Simulation summary

rev-vdW-DF2 predicts that the reaction Ir(C2H4)2(Cp)* → Ir(C2H4)(Cp)* + C2H4* on Ir(211) precovered with 4.4 CO per nm² (in-plane cell area 1.82 nm²) (remark: the barrier may be far too high, as the path may not begin at the reactant's lowest pose) has a d_TS(Ir-C), breaking bond of 2.48 Å, a ν‡ (magnitude of the imaginary frequency, fixed slab) of 147 cm^-1, a q_ads(TS), net Bader charge of -0.03 e and an E_ZPE(TS) − E_ZPE(IS) of 0.09 eV.